DFT results

According to LDA on rescaled PBEsol geometries, Cu(110) surface (space group Fm-3m) (unreconstructed) (remark: not checked against measurements) has a work function of 4.8 eV. In the lab, it shows a work function of 4.7 eV (fcc, (110) face).
According to r2SCAN on r2SCAN+rVV10 geometries, the (0001) surface of ruthenium with every fcc hollow occupied by one hydrogen atom has a work function of 5.0 eV.